At the G0W0 with spin-orbit coupling level, cristobalite-like GeSe2 (I-42d) shows a computed bandgap of 2.5 eV. As measured, GeSe2 (amorphous, glass) has an optical gap of 2.24 eV (approximate).

According to vdW-DF-cx, Ir2Rh7 (P-31m) has a computed bandgap of 0.0 eV.